Computed values

According to PET-OMAD-S (machine-learned potential), MgPt8 (space group I4/mmm, no. 139) has a formation energy of -0.26 eV per atom.
At the r²SCAN level, a Se dopant on a S site (3-fold site) in K2SrZn2S4 (space group C2/m, no. 12) (1 out of 24) shows a computed widest gap near the Fermi level of 2.645 eV and a computed gap between filled and empty levels of 2.645 eV.
According to PBEsol, an Ag8In3(100) slab (space group C2/m, no. 12) (9.0 Å thick) has a work function of 4.22 eV.
According to r²SCAN, a Pb dopant on a vanadium site in vanadium disilicide (VSi2) (space group P3_212, no. 153) (1 out of 9) has a lattice constant a of 4.587 Å, a lattice constant c of 6.509 Å, a mean distance from the doped site to its 10 nearest neighbours of 2.785 Å and a change in volume per atom of 5.993 %.